According to rVV10, C6H15Cl3CuN2O in Pna21 has a lowest optical phonon at the zone centre (negative if imaginary) of 32.07 cm⁻¹.
According to SevenNet-l3i5 (machine-learned potential), Cu2Ge in P4/nmm, tetragonal has an energy relative to the Fm-3m structure of -104.9 meV/atom.
At the HSE06 level, In6Rh2Pt in P-3m1, trigonal (remark: doubtful: it includes the strain energy of another functional's geometry) shows an energy of formation of -0.38 eV/atom.
According to GGA-PBEsol, TlRhCrO6 in P312, trigonal has a net moment of 0.00 μB/atom.
At the HSEsol+SOC level, Fr2ZnCdAs2 in P-6m2, hexagonal (+1.5% biaxial strain in the (0001) plane) (remark: doubtful: the gap is so narrow that the bands may be crossed or inverted) shows a calculated smallest direct gap of 0.021 eV.
At the GGA-PBEsol level, LuGa2 in P6/mmm shows an energy of formation of -0.60 eV/atom.
According to GGA-PBEsol, Al4BP5 in I-4m2, tetragonal has a transverse speed of sound in a polycrystal of 4.604 km/s and an elastic Debye temperature of 576.4 K.
According to LDA, a sheet of InSbSnTe4 (remark: doubtful) has an electron affinity of 4.68 eV.